The reaction [C5H13O2Si]* + MoCl5 → Cl* + [C5H13O2Si]MoCl4* at a full inhibitor layer of trimethoxy(propyl)silane (bound by Si(nPr)(OMe)3 + H* → SiC5H13O2* + CH4O; 2.5 per nm²) on amorphous HfO2 with 6.7×10¹⁴ OH/cm² (surface cell area 1.19 nm², p = 10 Pa) was studied in transition-state theory on HSE06-D3(BJ)//r²SCAN+rVV10 (remark: not checked against measurements; an unconfirmed saddle; its electronic state is in doubt; one patch of a glass that a learned potential made; with estimated vibrations), where its log10(k/s⁻¹) from the adsorbed state at 400 °C equals 2.7.
The reaction MoO2(acac)2 → C10H13MoO6* + H* (by C-H scission; MoO2(acac)2 = bis(acetylacetonato)dioxomolybdenum) at a full inhibitor layer of (dimethylamino)trimethylsilane (bound by SiMe3(NMe2) → SiC5H14N* + ½ H2; 2.0 per nm²) on W (110), bare (surface cell area 1.48 nm², p = 10 Pa) was studied in transition-state theory on optB88-vdW//r²SCAN+rVV10 (remark: not checked against measurements; with estimated vibrations), where its log10(k/s⁻¹) from the adsorbed state at 250 °C equals -12.2.
The reaction F* + Hf(MeCp)2Me(OMe) → Me* + Hf(MeCp)2F(OMe) (Hf(MeCp)2Me(OMe) = methoxo(methyl)bis(methylcyclopentadienyl)hafnium) on amorphous Al2O3 with a surface F density of 7.2 nm⁻² (surface cell area 2.22 nm², p = 10 Pa) was studied in transition-state theory on HSE06-D3(BJ)//r²SCAN+rVV10 (remark: r2SCAN+rVV10 missed its lab check on sticking probabilities; a lower path may exist; an unconfirmed saddle; one patch of a glass that a learned potential made; the slab has a lower form; with estimated vibrations), where its log10(k/s⁻¹) from the adsorbed state at 250 °C equals -3.2.
Within transition-state theory on rev-vdW-DF2//r²SCAN+rVV10, the reaction HfCl4 → HfCl3* + Cl* at a full inhibitor layer of CF3C2H4SH (bound by CF3C2H4SH → C3H4SF3* + ½ H2; 5.7 per nm²), less one molecule per cell, on Ru (0001), bare (surface cell area 1.57 nm², p = 10 Pa) (remark: not checked against measurements; from a constrained structure, not a true saddle; the inhibitors move aside, over an unknown barrier; the reference layer relaxed to a lower form; the top may be a constrained point on the way into the layer; with estimated vibrations) is found to have a log10(k/s⁻¹) from the adsorbed state at 250 °C of 1.3.
The reaction AlMe2(OiPr) → C5H12AlO* + H* (by C-H scission; AlMe2(OiPr) = isopropoxodimethylaluminium) at a full inhibitor layer of acetylacetone (enol) (bound by Hacac → C5H7O2* + ½ H2; 2.7 per nm²) on bare Cu(111) (1.48 nm² cell, gas at 10 Pa) was studied in transition-state theory on r²SCAN+rVV10 (remark: not checked against measurements; the inhibitors move aside, over an unknown barrier; with estimated vibrations), where its log10(k/s⁻¹) from the adsorbed state at 250 °C equals -5.7.
The reaction O-H* + SiH(NMe2)3 → O-SiH(NMe2)2* + HNMe2 (SiH(NMe2)3 = tris(dimethylamino)silane) at a full inhibitor layer of (dimethylamino)trimethylsilane (bound by SiMe3(NMe2) + H* → SiC3H9* + C2H7N; 0.7 per nm²) on methyl-terminated amorphous SiO2 with residual OH (2.8 Si-CH3 and 1.4 OH per nm²), a model of SiOCH (surface cell area 1.45 nm², p = 10 Pa) was studied in transition-state theory on rev-vdW-DF2//r²SCAN+rVV10 (remark: not checked against measurements; one patch of a glass that a learned potential made; the slab may have a lower form; with estimated vibrations), where its log10(k/s⁻¹) from the adsorbed state at 250 °C equals -8.5.
The reaction AlHMe2 → C2H6Al* + H* (by C-H scission, on the surface's metal atoms; AlHMe2 = hydridodimethylaluminium) at a full inhibitor layer of butanethiol (bound by BuSH → C4H9S* + ½ H2; 5.6 per nm²) on clean TiN(100) (surface cell area 1.78 nm², p = 10 Pa) was studied in transition-state theory on optB88-vdW//r²SCAN+rVV10 (remark: not checked against measurements; an unconfirmed saddle; its electronic state is in doubt; other bonds change too; the inhibitors move aside, over an unknown barrier; the reference layer relaxed to a lower form; with estimated vibrations), where its log10(k/s⁻¹) from the adsorbed state at 250 °C equals -10.6.
Within transition-state theory on optB88-vdW//r²SCAN+rVV10, the reaction O-H* + Ru(cymene)(chd) → O-Ru(chd)(cymene·H)* (Ru(cymene)(chd) = (1,3-cyclohexadiene)(p-cymene)ruthenium) on amorphous MoO3 with 4.1 OH per nm² (a model of molybdenum's native oxide) (1.46 nm² cell, gas at 10 Pa) (remark: r2SCAN+rVV10 missed its lab check on sticking probabilities; a lower path may exist; a spin crossing wasn't calculated; a structure isn't fully relaxed; its electronic state is in doubt; one patch of a glass that a learned potential made; with estimated vibrations) is found to have a log10(k/s⁻¹) from the adsorbed state at 250 °C of -3.7.
The reaction Si-H* + MoOCl4 → Si-MoOCl3* + HCl on (2×1)-reconstructed Si(100) with each dimer capped by one NH2 and one H (NH2 groups all on the same side of the row) (surface cell area 1.18 nm², p = 10 Pa) was studied in transition-state theory on optB88-vdW//r²SCAN+rVV10 (remark: r2SCAN+rVV10 missed its lab check on sticking probabilities; an electron probably moves on adsorption; with estimated vibrations), where its log10(k/s⁻¹) from the adsorbed state at 250 °C equals 2.2.
Within transition-state theory on ωB97M-V//r²SCAN+rVV10, the reaction Mo(CO)6 → Mo(CO)5* + CO at a full inhibitor layer of octylphosphonic acid (bound by OctPO3H2 + NH2* → PC8H18O3* + NH3; 4.3 per nm²) on amorphous Si3N4 with 4.3 NH2 and 4.3 NH per nm² (1.16 nm² cell, gas at 10 Pa) (remark: not checked against measurements; from a constrained structure, not a true saddle; its edge-sharing tetrahedra may be unusually reactive; one patch of a glass that a learned potential made; other bonds change too; the slab has a lower form; with estimated vibrations) is found to have a log10(k/s⁻¹) from the adsorbed state at 250 °C of -67.4.
The reaction MoF6 → MoF6* (between the inhibitors) at a full inhibitor layer of butanal (bound by butanal → C4H7O* + ½ H2; 5.9 per nm²), less one molecule per cell, on Mo (110), bare (surface cell area 1.54 nm², p = 10 Pa) was studied in transition-state theory on optB88-vdW//r²SCAN+rVV10 (remark: not checked against measurements; from a constrained structure, not a true saddle; the adsorbed precursor is ionized, so this holds only at about one per cell; the top may be a constrained point on the way into the layer; with estimated vibrations), where its log10(k/s⁻¹) from the adsorbed state at 400 °C equals 7.0.